DFT results

1. alpha-aluminum(III) oxide (R-3c, rhombohedral), substitutional antimony impurity at the aluminum site, spin state with total moment 1 μB for defect charge -1 and 0 μB for defect charge -2: DD-r2SCAN (remark: such values missed their lab check) emission FWHM at 0 K for hole capture in charge state -2 0.69 eV